compound; space group; system; method; calculated smallest direct gap [eV]
triclinic C₃H₆N₈; P1̄; (001) in-plane biaxial strain of +2%; HSE06+D3(BJ); 5.380